Calculated properties

amorphous InGaZnO4, In atom (bonded to 6 O at 2.10 to 2.35 Å), defect-free, quenched sample 3
functional: HSE06 on r²SCAN geometries
remark: such values missed their lab check, which had only other elements; a learned potential made the glass
¹¹⁵In C_Q: 135 MHz